Si-Si bond cleavage in Si(OH)₃-SiH₃ (a cluster model of silicon) by H₃PO₄ in aqueous solution, 1 M etchant, 3 more waters treated explicitly, associative channel; LC-ωPBE-D3(BJ)/SMD//B3LYP-D4 (remark: this method missed its lab check); G_rel of the reactant complex (RC) at 25 °C, with the infinitely separated reactants set to zero 20.8 kJ mol⁻¹; Gibbs free energy of the intermediate (adduct) relative to the separated reactants at 25 °C 56.4 kJ mol⁻¹; relative Gibbs energy of TS2 at 25 °C (Si-Si bond cleavage and 3 H transfers, separated reactants = 0) 113.7 kJ mol⁻¹; Gibbs free energy of the product complex relative to the separated reactants at 25 °C -88.0 kJ mol⁻¹
amorphous mixed oxide of indium, gallium and zinc in the atomic proportions 2:1:1, O atom (neighbours Zn at 1.95 Å (which has 4 O), In at 2.27 Å (4 O), In at 2.30 Å (6 O), In at 2.35 Å (6 O); 3.31 Å from the defect) at an O vacancy (charge +1; the missing O was bonded to 2 In and 1 Ga; nearest metals In at 2.0 Å, In at 2.1 Å, Ga at 2.8 Å, Zn at 3.7 Å and Ga at 3.8 Å); r2SCAN (remark: a learned potential made the glass; this form is never the stable one in HSE06); s contribution to the local spin moment in the PAW sphere 0.005 electrons; np↑ − np↓ within the atomic PAW sphere 0.052 electrons
CH₂CC* dissociation to CHCC* + H* at the (211) surface of iridium; harmonic transition-state theory on rev-vdW-DF2 (remark: this method missed its lab check on barriers); log₁₀ of the forward rate constant kf (s⁻¹) at 200 °C 2.6; log₁₀ of the forward rate constant kf (s⁻¹) at 300 °C 4.5; log₁₀ of the forward rate constant kf (s⁻¹) at 400 °C 5.9; common logarithm of the rate constant of the back reaction in s⁻¹ per site, at 300 °C and unit coverages 5.6
elementary step CH₃CH* → CH₃* + CH* on θ-CuAl₂(001) with Al termination; harmonic transition-state theory on RPBE//rev-vdW-DF2; log₁₀ of the forward rate constant kf (s⁻¹) at 200 °C -3.7; log₁₀ of the forward rate constant kf (s⁻¹) at 300 °C -0.7; log₁₀ of the forward rate constant kf (s⁻¹) at 400 °C 1.4; common logarithm of the rate constant of the back reaction in s⁻¹ per site, at 300 °C and unit coverages -3.9
PF₂* dissociation to PF* + F* at the (0001) surface of cobalt; harmonic transition-state theory on r²SCAN+rVV10//rev-vdW-DF2 (remark: the same calculation in rev-vdW-DF2 missed its lab check on barriers); log₁₀ of the forward rate constant kf (s⁻¹) at 200 °C 2.3; log₁₀ of the forward rate constant kf (s⁻¹) at 300 °C 4.2; log₁₀ of the forward rate constant kf (s⁻¹) at 400 °C 5.5; common logarithm of the rate constant of the back reaction in s⁻¹ per site, at 300 °C and unit coverages 2.6
polar orthorhombic (Pca21) Hf0.5Zr0.5O2 with Sc on 18.8% of the cation sites and compensating vacancies on 4.69% of the O sites, stress-free, one quasi-random Hf13Zr13Sc6O61 cell, single domain, axis 1 the long one and 3 along the polarization as counted from fluorite; PBEsol (remark: not checked against measurements; the polar phase is strongly distorted; a more distorted form of the stress-free polar phase is lower); C11 323 GPa; C22 389 GPa; C33 398 GPa; C23 130 GPa; C13 104 GPa; C12 131 GPa
monoclinic (P21/c) ZrO2 with Sc on 3.12% of the cation sites and Cl on 1.56% of the anion sites, stress-free, one quasi-random Zr31ScO63Cl cell; LDA (remark: not checked against measurements); pseudocubic lattice parameter, shortest axis 5.087 angstrom; intermediate pseudocubic lattice constant 5.207 angstrom; length of the longest pseudocubic cell edge 5.212 angstrom
the gas-phase dissociative ionization e⁻ + BCl(NMe2)2 → BCl(NMe2)⁺ + NMe2 + 2 e⁻; ωB97M-V//ωB97X-D3(BJ) (remark: not checked against measurements); Eth (thermochemical, 0 K) 11.10 eV